Computed values

| Formula | Symmetry | Case | Method | Result |
|---|---|---|---|---|
| Pt8Ag | P-31m | (0001) surface, 20.4 Å film | DFT-r2SCAN | mean distance to the nearest neighbour 2.776 Å; distance between the film's outermost nuclei 18.25 Å; shortest distance between two atoms 2.764 Å |
| Al5Ni2Pt2Rh(110) surface | P4/mmm, #123 | t_film = 8.3 Å | DFT-r2SCAN | mean distance to the nearest neighbour 2.495 Å; distance between the film's outermost nuclei 6.471 Å; shortest distance between two atoms 2.378 Å |
| PdIn2 | I4/mcm | (100) surface, 6.5 Å film | DFT-r2SCAN | mean distance to the nearest neighbour 2.729 Å; distance between the film's outermost nuclei 5.590 Å; shortest distance between two atoms 2.714 Å |
| Fe2PtAl3 | P4/mmm | (101) surface, 11.0 Å film | DFT-PBEsol | mean distance to the nearest neighbour 2.451 Å; distance between the film's outermost nuclei 10.12 Å; shortest distance between two atoms 2.367 Å |
| CaLi2Ge(110) surface | Fm-3m, #225 | t_film = 6.9 Å | DFT-r2SCAN | mean distance to the nearest neighbour 2.665 Å; distance between the film's outermost nuclei 5.558 Å; shortest distance between two atoms 2.454 Å |
| MgSc3In2 | P4/mmm | (110) surface, 7.5 Å film | DFT-r2SCAN | mean distance to the nearest neighbour 3.028 Å; distance between the film's outermost nuclei 5.421 Å; shortest distance between two atoms 2.961 Å |
| Cu3Pd(100) surface | I4/mmm, #139 | t_film = 7.4 Å | DFT-r2SCAN | mean distance to the nearest neighbour 2.530 Å; distance between the film's outermost nuclei 5.606 Å; shortest distance between two atoms 2.521 Å |
| Sn3As2S6(10-11) surface | P-3, #147 | t_film = 8.8 Å | DFT-HSE06 | mean distance to the nearest neighbour 2.365 Å; distance between the film's outermost nuclei 7.054 Å; shortest distance between two atoms 2.235 Å |
| Sr2VN3 | C2/c | (001) surface, 6.1 Å film | DFT-HSE06 | mean distance to the nearest neighbour 2.011 Å; distance between the film's outermost nuclei 4.741 Å; shortest distance between two atoms 1.693 Å |
| PdK2S2 | - | slab model of the (100) surface, thickness ~9 Å, Rb replacing the outermost K atoms | DFT-PBEsol | mean distance to the nearest neighbour 2.597 Å; height between the outermost atoms 7.905 Å; distance from a replaced site to the nearest atom of the rest of the film 3.127 Å |
| Bi2CaO4 | R-3m, #166 | two-dimensional structure, 2-layer | rev-vdW-DF2 | mean distance to the nearest neighbour 2.167 Å; height between the outermost atoms 15.75 Å; mean spacing of the layers 9.707 Å |
| NbPt | Pmma | (100) surface, 9.2 Å film | DFT-r2SCAN | mean distance to the nearest neighbour 2.730 Å; distance between the film's outermost nuclei 7.024 Å; shortest distance between two atoms 2.705 Å |
| NbZr3Te8 | R-3m, #166 | two-dimensional structure, number of layers: 1 | r2SCAN+D3(BJ) | mean distance to the nearest neighbour 2.861 Å; height between the outermost atoms 3.642 Å; lattice constant a 7.795 Å |
| K2CuNbSe4 | Fddd | (010) surface, 6.7 Å film | DFT-HSE06 | mean distance to the nearest neighbour 2.601 Å; distance between the film's outermost nuclei 5.314 Å; shortest distance between two atoms 2.384 Å |
| BaAu2SnS4 | I222 | (010) surface, 11.5 Å film | DFT-HSE06 | mean distance to the nearest neighbour 2.447 Å; distance between the film's outermost nuclei 10.83 Å; shortest distance between two atoms 2.317 Å |
| Ag3Mg4(100) surface | I4/mmm, #139 | t_film = 6.6 Å | DFT-r2SCAN | mean distance to the nearest neighbour 2.784 Å; distance between the film's outermost nuclei 5.713 Å; shortest distance between two atoms 2.772 Å |